[optB88-vdW//rev-vdW-DF2] bond scission of adsorbed SiH2Cl that gives SiH2* and Cl* on copper (111) (remark: the same calculation in rev-vdW-DF2 missed its lab check): forward barrier Ea,fwd, referenced to the adsorbed reactant = 0.35 eV
[r2SCAN+rVV10 on rescaled rev-vdW-DF2 geometries] O substituting for one Mo atom at a depth of 2.4 Å in Si-terminated hexagonal MoSi2(10-11), O displaced from the lattice site after relaxation (remark: the same calculation in rev-vdW-DF2 missed its lab check on pure metals; metastable, as the impurity lies over 1 eV lower away from the site): substitution energy ΔE_sub (O reservoir: H2O gas minus H2, Mo reservoir: solid Mo) = 2.68 eV, E_seg (vs. equivalent site 4.6 Å deep, negative when this site is preferred) = -0.67 eV
[GGA-PBEsol] Si(001)-(2×1):H surface (termination intact outside the sites involved), band of the antisymmetric Si-H stretch of SiH2 bonded to Ge and Si (one mode per cell) at the reacting site after the step Si2H6(g) → Si2H5* + H* (at the two atoms of one dimer (bare Si and bare Ge)), cell area 2.4 nm² (remark: not checked against measurements; the product may have lower forms; rough, from few k-points): infrared band strength per cell, summed over the two in-plane axes = 33 km/mol
[LDA] an antiparallel bilayer of PtSe2 sliding from AbC AcB to AbC BaC stacking, at +2% biaxial strain, sites lettered from the bottom, anions in capitals (remark: not checked against measurements): shear domain wall energy (Frenkel-Kontorova model) = 1.072 eV/nm, γDW (tensile, Frenkel-Kontorova) = 1.720 eV/nm, width of a tensile domain wall in the Frenkel–Kontorova model = 4.09 nm
[r²SCAN] V_N near the Al2O3/GaN(0001) interface, in GaN, 6.1 Å from interface 2 (GaN (000-1), N face, against Al2O3), 4 Ga neighbours (remark: one site in one model; the same calculation in HSE06 missed its lab check): U_eff (q = +1) = 2.41 eV, U_eff (q = 0) = 0.17 eV
[scalar-relativistic PBE0] isolated Cl⁰–Se⁰ atom pair, pair energy minus the sum of the isolated-atom energies, lowest state found (remark: not checked against measurements): interatomic potential at 0.5 Å = 1138.0 eV, interatomic potential at 0.6 Å = 626.1 eV, interatomic potential at 0.7 Å = 373.4 eV, interatomic potential at 0.8 Å = 238.6 eV, interatomic potential at 0.9 Å = 157.3 eV, interatomic potential at 1 Å = 104.0 eV
[r2SCAN+rVV10] short-circuited Ir(110)/Hf0.5Zr0.5O2(001)/Ir(110) capacitor with a polar Pca2_1 film, 8 cation planes thick, ordered alloy, fcc Ir strained to fit the film, abrupt single-domain model, polarization counted from cubic fluorite, polarized from bottom to top, with one O moved from the film's outermost layer into the electrode at the bottom interface, one per 79 Å², neutral cell (remark: not checked against measurements; an unfinished lab check has two electrodes in the wrong order): E(O moved into electrode) − E(O on its original site) = 4.74 eV
[HSE] Nb on Zr's site in free-standing monolayer 1T-ZrSe2 (remark: not checked against measurements): formation energy when neutral (from bcc Nb and hcp Zr) = 2.26 eV
[RPBE//r2SCAN+rVV10] unmodified (-111) face of monoclinic-phase ZrO2, ligand transfer O* + NbCl5 → O-NbCl4* + Cl*, which hands Cl to a top Zr atom (originally bonded to 6 O), 1.33 nm² surface cell (remark: not checked against measurements; a higher saddle may lie on the way): forward activation barrier starting from the adsorbed reactant = 0.26 eV, relative energy of the transition state, with the separated reactants as zero = -0.83 eV, barrier height for the reverse reaction = 0.29 eV
[PBEsol on HSE06 geometries] a-HfO2 on a-InGaZn4O7, model's 8 Zn atoms bonded to five O in the amorphous InGaZn4O7 in a stack (remark: atoms' shifts narrowly missed their lab check; one small model of the interface): mean initial-state Zn 2p binding energy shift relative to the average in the amorphous InGaZn4O7 interior = -0.28 eV, lowest initial-state contribution to the zinc 2p chemical shift from the mean peak position inside the amorphous InGaZn4O7 = -0.58 eV, maximum initial-state Zn 2p binding energy minus the corresponding average inside the amorphous InGaZn4O7 = 0.05 eV
[RPBE//r2SCAN+rVV10] Au(111) with its terrace covered by 5.2 Cl per nm², etch step *AuCl + *Cl → AuCl2(g) (the Au is an adatom, and takes Cl from the terrace), 1.16 nm² surface cell (remark: not checked against measurements): reaction energy to the adsorbed products, before desorption = -0.62 eV
[dielectric-dependent range-separated hybrid r2SCAN] cadmium atom replacing tungsten in a free-standing 2H-WSe2 monolayer (remark: such values missed their lab check): (+/0) level relative to the valence band maximum = 0.46 eV, (+/0) level's depth below the conduction band minimum = 2.12 eV, defect level ε(+1/0) with respect to the vacuum level = -5.31 eV, (0/-) level relative to the valence band maximum = 1.28 eV, (0/-) level's depth below the conduction band minimum = 1.29 eV, defect level ε(0/-1) with respect to the vacuum level = -4.48 eV